Calculations on YCoIn [C2/m] with r2SCAN meta-GGA yield an average volume per atom of 20.5 Å3/atom.
With r2SCAN+rVV10, we obtain for Sn2Zn2SeTe3 [P3m1] an average volume per atom of 35.1 Å3/atom.
Calculations on tetragonal TaW5Mo4 [P4/mmm] (+1.5% biaxial strain in the (001) plane) with EAM (force field) yield an average volume per atom of 16.3 Å3/atom.
Calculations on hexagonal UAuGa [P63/mmc] with HSE06 hybrid DFT yield an average volume per atom of 19.8 Å3/atom.